| formula | symmetry | system | method | remark | result |
|---|---|---|---|---|---|
| dissociative electron ionisation of an isolated Ta(SiH3)F4 molecule giving neutral Ta(SiH3)F3, F⁺ and 2 outgoing electrons | - | - | B2GP-PLYP-D3(BJ)//ωB97X-D3(BJ) | not checked against measurements | reaction threshold energy from thermochemistry at 0 K 23.40 eV |
| beta-trisilicon tetranitride | P6_3/m | Mn-for-Si substitution, charge +1, spin 1, about Cs symmetry, nucleus: N with 2 Si at 1.75 to 1.76 Å and 1 Mn at 1.78 Å, 1.78 Å from the atom with the most spin, mean of 2 alike | PBEsol on HSE06 geometries | - | a_iso(¹⁴N) -1.30 MHz; dipolar hyperfine coupling T of ¹⁴N (A∥ = A_iso + 2T) 2.02 MHz; ¹⁴N quadrupole coupling constant e²qQ/h -1.53 MHz; net spin within the atom's Voronoi cell 0.086 electrons |
| a-SiO2 with 4.1 F atoms/nm² | - | etch step (*O)SiF3 + CHF3(g) → *OCHF2 + SiF4(g) (CHF3 breaking the last Si-O back bond; once the site has reacted with 1 HF), Si site with initial Si-F bond lengths of 1.56, 1.57 and 1.57 Å and Si-O of 1.61 Å, cleavage of the 1.61 Å bond, 1.45 nm² surface cell | HSE06-D3(BJ)//r²SCAN+rVV10 | one edge is a state of the slab's back; one patch of a glass that a learned potential made; one site of one small amorphous model; the surface is metastable, as it has a lower form | calculated thin-slab bandgap (before the etch step, surface states included) 7.63 eV; highest occupied level of the slab relative to the vacuum level before reaction -9.85 eV; vacuum-referenced lowest unoccupied eigenvalue of the slab prior to the step -2.22 eV; calculated E_gap (thin slab, incl. surface states, TS) 4.50 eV; calculated Eg (thin slab with surface states, after the step, any gaseous product desorbed) 7.60 eV; E_HOMO − E_vac of the slab (after the step, any gaseous product desorbed) -9.91 eV |
| Si at the Σ7 (21-30)[0001] symmetric tilt grain boundary in hcp Ru | - | most stable interstitial site, one solute atom per 0.61 nm² | r2SCAN | this method missed its lab check | solute segregation energy, referenced to a substitutional site in bulk Ru (negative values favour segregation) -0.43 eV |
| an extra Ru atom in amorphous In2O3 | - | charge -1, Fermi level at mid-gap, mean over cells' lowest sites | r²SCAN+rVV10 on r²SCAN geometries | not checked against measurements; a learned potential made the glass; charge or spin leaves the guest in some cells | insertion energy relative to bulk Ru 2.73 eV; solution energy (atomic Ru reference) -3.94 eV |
| polar orthorhombic (Pca21) ZrO2 with Ga on 6.25% of the cation sites and F on 3.12% of the anion sites | - | fully relaxed, single Zr30Ga2O62F2 SQS | r²SCAN+rVV10 | - | cell volume normalized per cation site 33.84 Å3; average polar anion displacement relative to the fluorite structure 0.253 Å |
| Al(CH3CH(CH2)CH3)F2 fragment on the aluminum/Co-terminated CoAl(110) surface | - | - | r²SCAN+rVV10//rev-vdW-DF2 | the same calculation in rev-vdW-DF2 missed its lab check; the slab's lower magnetic state isn't used | adsorbate binding energy (negative = attractive) -2.06 eV; formation energy relative to Al(s), CH4(g), HF(g) and H2(g) -1.90 eV |
| BPSG with an atomic ratio B:P:Si = 3:2:14 (modeled as Si28B6P4O75) | - | one triplet O2 molecule, at one cell's bottleneck, in a ring of 5 Si, 1 B, 1 P and 7 O atoms, centred 1.99 Å from the nearest atom of the undisturbed glass, closest contact O to O 2.50 Å | rev-vdW-DF2 on r²SCAN+rVV10 geometries | not checked against measurements; the glass is a bond-switching model; the search can miss sites where the gas takes an electron or reacts | gas permeation barrier, taken as the maximum insertion energy along the easiest path through the glass with respect to the free gas 0.61 eV; migration barrier from the lowest-energy site to the highest saddle point on the most favorable path through the glass 0.81 eV |
| bare Ru(0001) versus methylated amorphous SiO2 (a model of SiOCH), with 2.8 Si-CH3 and 1.4 OH per nm² | - | initial uptake of bis(ethylcyclopentadienyl)ruthenium after the inhibitor diethyl disulfide (100 Pa; a layer with a one-molecule gap in each cell wherever it stays), precursor at 10 Pa | transition-state theory on r²SCAN+rVV10 (no better than guessing on published processes) | this method missed its lab check on sticking probabilities; first steps on ideal surfaces, not a film's selectivity; one patch of a glass that a learned potential made; the slab may have a lower form; this approach missed its lab check on selectivity; uptake on Ru(0001) is rough; uptake on SiOCH may be too high | log10 of the Ru(0001)/SiOCH uptake rate ratio at 250 °C 18.6; log10 of the Ru(0001)/SiOCH uptake rate ratio at 350 °C 15.6 |
| a shorted capacitor of tetragonal (P4mm) KNbO3 (001) between Pd(001) electrodes | - | 17 cation planes thick, ending in NbO2, fcc Pd strained to fit the film, abrupt single-domain model, planes counted from the interface that the polarization points away from | r²SCAN+rVV10 | not checked against measurements | average atoms-in-molecules (AIM) charge per cation in cation layer 13 2.85 e; average atoms-in-molecules (AIM) charge per cation in cation layer 14 0.83 e; average atoms-in-molecules (AIM) charge per cation in cation layer 15 2.84 e; average atoms-in-molecules (AIM) charge per cation in cation layer 16 0.83 e; average atoms-in-molecules (AIM) charge per cation in cation layer 17 2.53 e |
| gas-phase elimination of atomic chlorine from GeCl3(OSiH3)⁺ yielding GeCl2(OSiH3)⁺ | - | - | ωB97M-V//ωB97X-D3(BJ) | not checked against measurements; the ion is at best metastable | energy of dissociation at 0 K 1.46 eV |
| ordered Ga0.125Al0.875N | Cm | Hf-for-Al substitution, ordered alloy, Wyckoff position 4b, coordinated by 4 N at an average distance of 1.89 Å | r2SCAN | - | Q_Bader(Hf), q = +1 2.35 e |
| amorphous 2:3:1 indium-gallium-zinc oxide | - | In atom (with a share of the trapped electrons; neighbours O at 2.14, 2.16, 2.17 and 2.28 Å; nearest metal In at 2.95 Å; 1.53 Å from the defect) at an O vacancy holding one H (charge -1; as H on metal; the missing O was bonded to 2 In, 1 Ga and 1 Zn; nearest metals In at 1.5 Å, In at 1.8 Å, In at 2.6 Å, In at 2.8 Å and Ga at 3.4 Å) | HSE06 ΔSCF on r²SCAN geometries | not checked against measurements; a learned potential made the glass; metals trap two of the electrons, and in HSE06 such forms are almost never as stable as charge +1; without the cell's charged background, about 0.2 eV higher per unit of positive charge | EB(In 3d) − ⟨EB(In 3d, defect-free film)⟩ -0.31 eV |
| amorphous HfO2 with 6.7 OH per nm² | - | phenylphosphonic acid adsorbed, 1.19 nm² cell | transition-state theory on HSE06-D3(BJ)//r²SCAN+rVV10 | not checked against measurements; one patch of a glass that a learned potential made | activation energy of non-dissociative desorption at 250 °C (Arrhenius) 2.21 eV; log10 of the molecular desorption rate constant in s⁻¹ at 150 °C -6.2; log10 of the molecular desorption rate constant in s⁻¹ at 250 °C -1.2; log10 of the molecular desorption rate constant in s⁻¹ at 350 °C 2.2; log10 of the molecular desorption rate constant in s⁻¹ at 450 °C 4.7 |
| bare Pt(111) | - | reaction hexyne → C6H9* + H* (by C-H scission; hexyne = 3-hexyne), 1.07 nm² cell | r²SCAN+rVV10 | not checked against measurements; its electronic state is in doubt | reaction energy from the separated reactants to the adsorbed products, with the surface annealed -3.31 eV |
| gaseous ZnH(OiPr) | - | name: hydrido(isopropoxo)zinc | binary-encounter-Bethe (BEB) theory on Hartree-Fock orbitals with an ωB97M-V threshold | not checked against measurements | total ionisation cross section σ_ion for 10 eV electrons 0.121 Å²; total ionisation cross section σ_ion for 12 eV electrons 0.574 Å²; total ionisation cross section σ_ion for 15 eV electrons 1.66 Å²; total ionisation cross section σ_ion for 20 eV electrons 4.29 Å²; total ionisation cross section σ_ion for 30 eV electrons 8.27 Å²; total ionisation cross section σ_ion for 50 eV electrons 11.8 Å² |
| single gas-phase pair of neutral Re atoms | - | lowest state found, classical two-body scattering using the repulsive portion of V(R), COM collision energy | scalar-relativistic CCSD(T) | not checked against measurements; less sure, as one determinant describes the pair poorly | MTCS at 100 eV 5.08 Å² |
| N adatom on AlN(0001) with 0.75 ML NH2 and 0.25 ML NH3 (per top-layer Al atom) | - | coverage 1.00 per nm², reacted: N2H2 (with NH2 from the surface, on Al) | r²SCAN+rVV10 | not checked against measurements; the slab has an unscreened polarization field; other products may be lower | reactive adsorption energy relative to the gas-phase molecule (negative = exothermic) -2.41 eV |
| clean Si(001)-(2×1) | - | reaction GeH4(g) → GeH3* + H* (dissociative adsorption; GeH3 goes to the Ge atom and H to the Si atom) at neighbouring atoms of two dimers in one row (bare Si and bare Ge), A = 2.36 nm² per surface cell | r²SCAN+rVV10 | a state with two lone dangling bonds may have a lower, spin-polarized form | formed Ge-Ge bond length in the final state (FS) 2.41 Å; formed H-Si bond length in the final state (FS) 1.49 Å |
| gas-phase reaction Ti(OMe)4 + H2 → TiH(OMe)3 + MeOH | - | - | PBE0-D3(BJ) | not checked against measurements; the saddle lies below the separated products | single-step enthalpy barrier at 298 K from separated reactants 128.3 kJ/mol; ΔS‡ (298 K, 1 bar), one step, relative to separated reactants -130 J/(mol K) |
| surface reaction Si2H6_ads → SiH3SiH2_ads + H_ads on Ir(111) with 7.8 × 10¹⁴ cm⁻² of preadsorbed Si | - | in-plane cell area 1.03 nm² | harmonic transition-state theory on rev-vdW-DF2 | this method missed its lab check on clean surfaces' barriers | log10 kf(200 °C) in s⁻¹ 9.1; log10 kf(300 °C) in s⁻¹ 9.5; log10 kf(400 °C) in s⁻¹ 9.8; log₁₀(k_−1/s⁻¹), reverse step, per site with θ = 1 for each reacting adsorbate, T = 300 °C 1.2; log10 of the reaction probability per incident gas molecule at 300 °C -2.5 |
| pristine (100) facet of Cu | - | ordered monolayer of the sulfonic acid C12H26O3S (R-SO3H → RSO3* + ½ H2, R = dodecyl), areal density 4.51 nm⁻², 2-molecule supercell | rev-vdW-DF2 | this kind of calculation missed its lab check; such changes were mostly too negative | coating-induced work function change -1.17 eV |
| CH3CHCH2 on W(110) | - | - | detailed balance with unit sticking on optB88-vdW//rev-vdW-DF2 | the same calculation in rev-vdW-DF2 missed its lab check on binding energies | desorption rate constant at 200 °C, log10(k/s⁻¹) -0.2; desorption rate constant at 300 °C, log10(k/s⁻¹) 2.9; desorption rate constant at 400 °C, log10(k/s⁻¹) 5.1 |
| Al3Li | Pm-3m | native Al interstitial, with one Li atom displaced off-site | r2SCAN | - | defect relaxation volume (216-site supercell) 16.6 Å3; shortest defect–Li distance 2.83 Å; Bader charge of the Al defect atom 0.14 e |